Calculated properties

the first intermediate in the aqueous cleavage of the Si-Si bond of Si(SiH3)(SnH3)(OH)-SiH3 (a cluster model of SiGeSn) by HF2⁻, 3 further explicit waters, etchant at 1 mol/L, associative path; at this point: adduct
functional: B3LYP-D4/C-PCM
Si–Si(leaving group) distance: 2.340 Å
interatomic distance between Si and F in the new bond: 1.713 Å
angle between the newly bound group and the leaving group at the reaction center: 101 degrees

second transition state in the aqueous cleavage of the Si-Si bond of SiH(SiH3)F-SiH3 (a cluster model of silicon) by water (helped by NH3), 3 further explicit waters, etchant at 1 mol/L, associative path; at this point: Si-Si breaks and H transfer
functional: B3LYP-D4/C-PCM
Si–Si(leaving group) distance: 3.587 Å
imaginary frequency magnitude: 56 cm⁻¹

third transition state in the aqueous cleavage of the Si-Si bond of SiF3-Si(GeH3)3 (a cluster model of SiGe) by water, 3 further explicit waters, in pure water, associative path; at this point: 2 H transfers
functional: B3LYP-D4/C-PCM
Si–Si(leaving group) distance: 4.056 Å
imaginary frequency magnitude: 67 cm⁻¹

the first intermediate in the aqueous cleavage of the Si-Si bond of Si(SiH3)3-SiH3 (a cluster model of silicon) by OH⁻ with N(CH3)4⁺, 3 further explicit waters, etchant at 1 mol/L, its parts already together, associative path; at this point: adduct
functional: B3LYP-D4/C-PCM
Si–Si(leaving group) distance: 2.336 Å
interatomic distance between Si and O in the new bond: 1.812 Å
angle between the newly bound group and the leaving group at the reaction center: 100 degrees

second transition structure in the aqueous cleavage of the silicon-silicon bond of Si(SiH$_3$)F$_2$-SiH$_3$ (a cluster model of silicon) by F⁻, 2 further explicit waters, etchant at 1 mol/L, associative path; at this point: Si-O forms and Si-Si breaks
functional: B3LYP-D4/C-PCM
Si–Si(leaving group) distance: 3.573 Å
imaginary frequency magnitude: 41 cm⁻¹
Si-O distance (forming bond): 2.823 Å
angle between the forming bond and the leaving-group bond: 99 degrees

second transition state in the aqueous oxidation of the Si-Si bond of SiHF-Si on an edge of a ten-atom cage cut from silicon and capped with H, as on a (100) face (a cluster model of silicon) by H2O2 with HF, 3 further explicit waters, etchant at 1 mol/L, its parts already together, multistep oxidation; at this point: Si-O forms, Si-Si breaks, O-O breaks and H transfer
functional: B3LYP-D4/C-PCM
Si–Si(leaving group) distance: 2.480 Å
imaginary frequency magnitude: 274 cm⁻¹